Simulation summary

At the r²SCAN level, the (100) surface of W3CrB4 [Imm2] (7.7 Å film) shows a mean distance to the nearest neighbour of 2.024 Å, a distance between the film's outermost nuclei of 6.138 Å and a shortest distance between two atoms of 1.769 Å. At the HSE level, the (100) surface of Ga3NAsSb [Imm2] (5.6 Å film) shows an ionization potential of 4.8 eV. At the HSE level, a neutral vacancy on the potassium sublattice in KTaO3 [C2/m] (30-atom cell, from the pure elements) shows a formation energy of 4.3 eV. According to HSE, oxygen-site nitrogen (4-fold site) in CaSc2MoO6 [R3] (1 in 24) (remark: doubtful) has a computed widest gap near the Fermi level of 1.954 eV. At the GGA-PBEsol level, barium-site rubidium (10-fold site) in Ba3AlO5 [I4/mcm] (1 in 24) shows a density of states within about 0.4 eV of the Fermi level of 0.868 states/eV per atom. According to HSE, K3Cl2I [P-3m1] has a formation energy of -1.9 eV/atom. At the MACE-MPA-0+D3(BJ) (machine-learned potential) level, IrAsTe [Pca21] shows a lowest optical phonon at the zone centre (negative if imaginary) of 93.22 cm⁻¹. At the mBEEF level, a free-standing 2D crystal of VPt4S3Se7 [Cm] (2 layers) (remark: doubtful) shows an ionization potential of 5.4 eV.